Computed values

PbIn2SnO6 (No. 148), at 3 GPa | DFT (LDA) | calculated bandgap 1.78 eV
NaZrPO5 (No. 15) | DFT-HSE06 | calculated bandgap 5.90 eV
Hg4SSeTe2 (No. 82) | DFT-r2SCAN | calculated bandgap 0.00 eV
LuTaO4 (No. 88) | DFT-HSE06 | calculated bandgap 6.04 eV